Simulation summary

InGaZnO4 (amorphous), O atom (bonded to 1 In, 1 Ga and 2 Zn; 3.98 Å from the defect) at an O vacancy holding one H (charge +1; as H on metal; the missing O was bonded to 1 In, 2 Ga and 1 Zn; nearest metals Zn at 2.0 Å, Ga at 2.2 Å, In at 2.3 Å, Zn at 3.3 Å and Ga at 3.4 Å) by r²SCAN (remark: such values missed their lab check; a learned potential made the glass; includes a lasting rearrangement of the glass; the sign means little, as η is near 1) => quadrupole coupling C_Q of ¹⁷O 1.21 MHz, field-gradient asymmetry η 0.90